DFT results

Calculations on an atomically thin sheet of SiSe (Cmc2<sub>1</sub>) (3 monolayers) with HISS yield an electron effective mass m* of 0.27 m0.